Simulation summary

* O vacancy with added H and OH near the interface of SiO2 on Si(001) (model 3), z = 5.6 Å into amorphous SiO₂, with z = 0 at interface 1: r2SCAN (remark: one site in one model; this method missed its lab check) equilibrium Si-H bond length, charge state 0 1.461 angstrom, harmonic Si-H stretch frequency at charge 0 2343 cm⁻¹, Si-H stretch wavenumber with anharmonic correction, charge 0 2281 cm⁻¹, harmonic Si-D bond-stretching wavenumber, charge state q = 0 1686 cm⁻¹, anharmonic Si–D stretching-mode wavenumber (q = 0) 1654 cm⁻¹
* an O vacancy with added 2 H near the interface of SiO2 on the polar faces of GaN, 2.5 Å into the amorphous SiO2 from interface 1, the Ga face, (0001), of GaN against SiO2: r2SCAN (remark: one site in one model; the defect moves or rebonds away from this site; this method missed its lab check) equilibrium Si-H bond length, charge state +2 1.475 angstrom, harmonic Si-H stretch frequency at charge +2 2244 cm⁻¹, Si-H stretch wavenumber with anharmonic correction, charge +2 2176 cm⁻¹, harmonic Si-D bond-stretching wavenumber, charge state q = +2 1614 cm⁻¹, anharmonic Si–D stretching-mode wavenumber (q = +2) 1579 cm⁻¹
* B_Si–H complex near the Si(001)/Si₄O₅N₂ interface, depth in Si = 1.1 Å, relative to interface 1: r2SCAN (remark: one site in one model; this method missed its lab check) equilibrium Si-H bond length, charge state 0 1.521 angstrom, harmonic Si-H stretch frequency at charge 0 1903 cm⁻¹, Si-H stretch wavenumber with anharmonic correction, charge 0 1789 cm⁻¹, harmonic Si-D bond-stretching wavenumber, charge state q = 0 1369 cm⁻¹, anharmonic Si–D stretching-mode wavenumber (q = 0) 1310 cm⁻¹